Computed values

Q: What does DFT (r2SCAN) give for C6H22F4N2Sn (P-1)?
A: The effective mass of electrons is 0.81 mₑ.

Task: estimate the DFT (PBEsol) result for In2CaSiO6 (Cc) (under an applied pressure of 4 GPa).
Answer: effective mass of electrons 0.34 mₑ

Q: What does SCAN give for Sn2ZrPbO6 (P4mm) (at 7.5 GPa)?
A: The effective mass of electrons is 0.33 mₑ.

Q: What does hybrid DFT (HSE06) give for SnMnF6 (P-1)?
A: The effective mass of electrons is 0.59 mₑ.

Task: estimate the DFT (r2SCAN) result for orthorhombic lanthanum indium oxide (+2.4% (001) biaxial strain, out-of-plane dimension fixed).
Answer: effective mass of electrons 0.46 mₑ

Q: What does optB88-vdW give for C12H12S4 (P21/c) (under an applied pressure of 8 GPa)?
A: The effective mass of electrons is 4.00 mₑ.

Task: estimate the AM05 result for Cs2SrSnGeSe4 (Cm).
Answer: effective mass of electrons 0.39 mₑ

Task: estimate the MS2 result for zircon-type ytterbium orthoarsenate.
Answer: effective mass of electrons 0.41 mₑ

Task: estimate the DFT (PBEsol) result for TlIF6 (R-3m).
Answer: effective mass of electrons 1.35 mₑ

Task: estimate the DFT (r2SCAN) result for B4 magnesium selenide.
Answer: effective mass of electrons 0.22 mₑ

Q: What does DFT (PBEsol) give for K2PtBr6 (P4/mnc) (+0.75% biaxial strain in the (001) plane) (remark: doubtful)?
A: The effective mass of electrons is 0.65 mₑ.

Q: What does TM give for γ-MgH2 (Pbcn) (+1.6% uniaxial strain along [010], other dimensions held)?
A: The effective mass of electrons is 0.55 mₑ.

Q: What does AM05 give for AuYO2 (P63/mmc) (uniaxially strained by -1.5% along [11-20])?
A: The effective mass of electrons is 0.47 mₑ.

Q: What does DFT (r2SCAN) give for V2MoO8 (Cmm2) (remark: doubtful)?
A: The effective mass of electrons is 1.01 mₑ.

Task: estimate the DFT (PBEsol) result for ordered Mg0.2Zn0.8Se0.4Te0.6 (R3m) (uniaxially strained by +1% along [11-20]).
Answer: effective mass of electrons 0.10 mₑ

Q: What does r2SCAN+D3(BJ) give for C4H11NO2 (P21/c) (under an applied pressure of 4.5 GPa) (remark: doubtful: two programs disagree under rVV10)?
A: The effective mass of electrons is 1.17 mₑ.

Task: estimate the DFT (PBEsol) result for RbTlZn2As2 (P-3m1).
Answer: effective mass of electrons 0.04 mₑ

Task: estimate the DFT (PBEsol) result for SbAl3N4 (Cm).
Answer: effective mass of electrons 0.56 mₑ

Q: What does HISS give for C3H12AlN (R3m) (under an applied pressure of 2 GPa) (remark: doubtful)?
A: The effective mass of electrons is 1.63 mₑ.

Q: What does HSEsol give for magnesium aluminium oxide (R3m) (uniaxially strained by -1.2% along [11-20])?
A: The effective mass of electrons is 0.43 mₑ.

Task: estimate the DFT (r2SCAN) result for H4PbNCl3 (R3).
Answer: effective mass of electrons 0.52 mₑ

Task: estimate the DFT (r2SCAN) result for BiCsSSe (R3m) (-0.8% equibiaxial strain in (0001)).
Answer: effective mass of electrons 0.23 mₑ

Q: What does HLE17 give for Cs2HfBr5I (I4mm) (+2% biaxial strain in the (110) plane) (remark: doubtful)?
A: The effective mass of electrons is 2.88 mₑ.

Q: What does DFT (PBEsol) give for NiGeF4 (C2/c) (under an applied pressure of 3 GPa) (remark: doubtful)?
A: The effective mass of electrons is 2.75 mₑ.

Task: estimate the DFT (PBEsol) result for AlCd2NS2 (Cmc21).
Answer: effective mass of electrons 0.18 mₑ

Q: What does vdW-DF give for ZnLiNaO2 (P3m1) (-3.6% strain along the [0001] axis, no transverse cell relaxation)?
A: The effective mass of electrons is 0.29 mₑ.

Q: What does DFT (PBEsol) give for HfIn2Br2I4 (C2/m) (+3% equibiaxial strain in (100))?
A: The effective mass of electrons is 0.97 mₑ.

Q: What does r2SCAN+D3(BJ) give for urea phase IV (CH4N2O) (under an applied pressure of 1 GPa)?
A: The effective mass of electrons is 1.77 mₑ.

Q: What does DFT (r2SCAN) give for Lu2C2N4O (C2/c) (using the La2C2N4O cell parameters)?
A: The effective mass of electrons is 1.12 mₑ.

Task: estimate the DFT (LDA) result for BrI (Cmcm) (-3% (001) biaxial strain, out-of-plane dimension fixed).
Answer: effective mass of electrons 0.77 mₑ

Q: What does HSE06+D3(BJ) give for C2F3N (P21/c) (at 1.5 GPa) (remark: doubtful)?
A: The effective mass of electrons is 2.95 mₑ.

Task: estimate the PBEsol+D3(BJ) result for C12H24N2Te2 (P-1).
Answer: effective mass of electrons 2.81 mₑ